DFT results

Ag (Fm-3m), Nb on Ag's site at the intrinsic stacking fault on (111) by r2SCAN (remark: this method missed its lab check) => change in the fault energy per 1% of sites (estimated for a dilute random solution) 2.9 mJ/m²